DFT results

Formula & Case & Theory & Remark & Result \\
\hline
SiO$_{2}$/Si(001) stack (structure 3) & Si atom (bonded to 3 O at 1.55 to 1.56 Å; 0.0 Å from the defect's centre; 3.3 Å into the amorphous SiO2 from the interface) at a Si dangling bond (backed by three O) (charge +1; 3.3 Å into the amorphous SiO2 from the interface) in a stack & DFT-HSE06 & one small model of the interface & intrinsic-atomic-orbital (IAO) charge of Si (ground state) 1.93 e \\
MoO* + * → Mo* + O* on Si-terminated tetragonal MoSi$_{2}$(112), with * a surface site & - & r2SCAN+rVV10//rev-vdW-DF2 & this method puts whole depositions too far uphill & reaction energy (each species adsorbed separately) 0.48 eV \\